compound	space group	system	functional	average DOS within approximately ±0.4 eV of the Fermi level [states/eV per atom]
HfZrMoRh	P4mm	neutral Mo vacancy, 32-atom cell	r2SCAN+SOC	0.837
Au3Cu	Pmmn	-	DFT-r2SCAN	0.281
ZrTi2Fe3	No. 123	Cu_Fe center (next to 6 Fe, 4 Ti and 4 Zr), 1 of 12 replaced	optB88-vdW	0.588
Sc6Rh5Ge	No. 71	-	r2SCAN+rVV10	0.443
CaPd4Al6	No. 187	Ni_Pd center (9-fold site), 1 of 12 replaced	DFT-r2SCAN	0.327
Ca6As3O2	No. 69	P_As center (8-fold site), 1 of 9 replaced	HISS	0.437
Nb3Cr	Fm-3m	Ti substituting for Cr, 1 in 8	r2SCAN+SOC	1.262
eta-carbide-type Ti3Cu3O	-	Cd_Ti center, 1 of 12 replaced	DFT-HSE06	0.552
lacunar spinel Ti4GaS8	-	Br_S center (3-fold site), 12.5% Br doping	DFT-r2SCAN	0.669
ZrNbSe2Te2	P2/m	-	HSE06+D3(BJ)	0.417
Ni6SiS2	No. 107	Al_Si center, 1 of 4 replaced	DFT-HSE06	0.368
Ni8AgCu3Sn4	No. 123	Ga_Sn center (next to 4 Ag, 2 Cu and 8 Ni), 1 of 8 replaced	DFT-r2SCAN	0.550